According to r2SCAN meta-GGA, tetragonal Li2AcNpF8 (I-4) has an electron effective mass mn* (density of states) of 41 m0, an effective density of states in the conduction band at 300 K of 6.6e+21 per cm³, a separation between the lowest conduction band and the next one of the same spin of 0.03 eV, a hole density-of-states effective mass of 38 m0, a valence band effective density of states Nv at 300 K of 5.8e+21 per cm³ and an E(VB) − E(VB−1) in the spin channel of the valence-band maximum of 0.05 eV.
According to r2SCAN+rVV10, monoclinic CsBaNbO4 (P2_1/m) has an electron effective mass mn* (density of states) of 0.58 m0, an effective density of states in the conduction band at 300 K of 1.1e+19 per cm³, an energy separation to the next conduction band of 0.43 eV, an effective hole mass of 17 m0, a hole density-of-states effective mass of 15 m0 and a valence band effective density of states Nv at 300 K of 1.5e+21 per cm³.